ZnInGaO4 (indium gallium zinc oxide) in R3m, substitutional Au impurity at the Zn site, ordered approximant, net defect charge +1 e / PBEsol (partly with r²SCAN force constants) + T-matrix (remark: not checked against measurements; the defect's scattering is probably a little low; a weak resonance can come from the cell's size; the real, disordered material conducts heat much less well) / ν_res for phonon scattering: 1.9 THz